First-principles data

VTaGe [P4/nmm]; WC; density of electronic states g(E) within roughly 0.4 eV on either side of the Fermi level 0.589 states/eV per atom
Ga4In2Te5Se, two-dimensional crystal; HSE06; theoretical largest gap near EF 2.173 eV; theoretical E_gap (HOMO-LUMO) 2.173 eV
Te2As2S [R-3m], two-dimensional crystal, 3-layer; HSE06+D3; electron affinity χ 3.88 eV
W2Ta2O11 [R-3m], two-dimensional crystal, 1 monolayer; r2SCAN+D3(BJ); energy of cleavage 0.58 J/m²
MoTi4C4N [R-3m], ruthenium substitutional on molybdenum (Ru_Mo), 1 out of 4; SG4; density of electronic states g(E) within roughly 0.4 eV on either side of the Fermi level 0.310 states/eV per atom
Ir4RuY5(101) surface [P4/mmm], 13.3 Å thick; PBEsol; γ_surf 2.12 J/m²
BaO2F [R3m]; AM05; density of electronic states g(E) within roughly 0.4 eV on either side of the Fermi level 0.830 states/eV per atom
Mn2Rh3Sb [P-3m1], (11-20) surface, 8.7 Å film; MACE-MPA-0 (machine-learned potential); γ_surf 1.36 J/m²